Calculated properties

LiCu2AgO4 (Pmm2, No. 25) by rSCAN (remark: doubtful: it includes the strain energy of another functional's geometry) => energy of mixing from Cu3AgO4 and Li3AgO4 in the Pmmm structure -94.72 meV/atom